Q: What does DFT (r2SCAN) give for TiNi4Sn3 (space group I4/mmm)?
A: The DOS within ~0.2 eV of EF is 0.431 states/eV per atom.

Task: estimate the mBEEF result for CoCu4In (space group F-43m) (+1.6% isotropic strain within the (001) plane) (remark: doubtful: the cells may be in different spin or electronic states, so their differences needn't come from the stated change).
Answer: DOS within ~0.2 eV of EF 1.031 states/eV per atom, spin polarisation near the Fermi level -64.15 % and largest local magnetic moment (spin contribution) 1.837 Bohr magnetons

Task: estimate the revTPSS result for Ta2Ni (space group I4/mmm) (fixed Ta2Pt cell).
Answer: DOS within ~0.2 eV of EF 1.055 states/eV per atom and ⟨vF⟩ 3.625 10⁵ m/s

Q: What does r2SCAN+SOC give for RuRhPtAl (space group F-43m)?
A: The DOS within ~0.2 eV of EF is 1.361 states/eV per atom.

Q: What does DFT (r2SCAN) give for TaPt5 (space group P4/mmm)?
A: The DOS within ~0.2 eV of EF is 1.155 states/eV per atom.

Q: What does DFT (PBEsol) give for HfNb2Si3Ge3 (space group C2)?
A: The DOS within ~0.2 eV of EF is 0.237 states/eV per atom.

Q: What does DFT (r2SCAN) give for PtPd2Ga (space group P4/mmm)?
A: The DOS within ~0.2 eV of EF is 0.833 states/eV per atom, the ⟨vF⟩ is 3.477 10⁵ m/s, the Voigt–Reuss–Hill shear modulus is 57.45 GPa, the Young's modulus E in the Hill approximation is 157.2 GPa, the C11 is 244.5 GPa and the C12 is 174.0 GPa.

Q: What does DFT (PBEsol) give for Ta3Pt4Cu (space group Pmmm) (fixed Ta3Ru4Cu cell)?
A: The DOS within ~0.2 eV of EF is 0.682 states/eV per atom.

Task: estimate the DFT (PBEsol) result for PdNi2AgIn6 (space group Pm).
Answer: DOS within ~0.2 eV of EF 0.263 states/eV per atom

Q: What does DFT (PBEsol) give for Ta2WMo6 (space group C2/m) (+2% [001] uniaxial strain)?
A: The DOS within ~0.2 eV of EF is 0.495 states/eV per atom, the strain energy is 6.062 meV/atom and the σ_uniaxial (tensile > 0) is 6.063 GPa.

Task: estimate the DFT (LDA) result for CoPd5 (space group Cmmm) (under an applied pressure of 7.5 GPa).
Answer: DOS within ~0.2 eV of EF 1.468 states/eV per atom, spin polarisation near the Fermi level -50.55 % and largest local magnetic moment (spin contribution) 2.039 Bohr magnetons

Q: What does AM05 give for AlB2-type hafnium diboride (space group P6/mmm) (+3% [0001] uniaxial strain)?
A: The DOS within ~0.2 eV of EF is 0.100 states/eV per atom, the strain energy is 11.78 meV/atom and the σ_uniaxial (tensile > 0) is 12.87 GPa.